Simulation summary

[PBEsol] YAgSeTe (space group C2/m): atomic volume = 26 A^3/atom
[MACE-MPA-0 (machine-learned potential)] Zn2Hg3Se2Te3 (space group Cm): atomic volume = 31 A^3/atom
[r²SCAN] Hf₆PtP₂ (space group P6̄2m): atomic volume = 19 A^3/atom
[r²SCAN] Sr2CaMgCu4P4 (space group C2/m): atomic volume = 19 A^3/atom
[HSE06] BaTa₂Se₂S₄ (space group Cm): atomic volume = 28 A^3/atom
[PET-MAD-S 1.6 (machine-learned potential)] CaVB₄ (space group P6/mmm): atomic volume = 10 A^3/atom
[r²SCAN] β-SrHN: atomic volume = 14 A^3/atom
[PET-OMat-S (machine-learned potential)] potassium manganese chloride (space group P4/mbm) (remark: not the ground state): atomic volume = 25 A^3/atom
[PBEsol] CaIrAl₅Ga (space group P4mm): atomic volume = 19 A^3/atom
[PBEsol] V₅Ru₂ (space group C2/m): atomic volume = 13 A^3/atom
[SevenNet-0 (machine-learned potential)] ThZrTiO₆ (space group Cm): atomic volume = 14 A^3/atom
[LDA] Na₂LaSbTe₂S₂ (space group P2/m): atomic volume = 28 A^3/atom
[optPBE-vdW] Ti₂Ir₅Rh (space group I4/mmm): atomic volume = 15 A^3/atom
[PET-MAD-S 1.6+D3(BJ) (machine-learned potential)] CuGa₃AsPTe₂ (space group I2₁2₁2₁): atomic volume = 24 A^3/atom
[PET-OMat-S (machine-learned potential)] Cu₇Al₆ (space group R3̄m): atomic volume = 14 A^3/atom
[MEAM (force field)] FePt4 (space group R-3m): atomic volume = 14 A^3/atom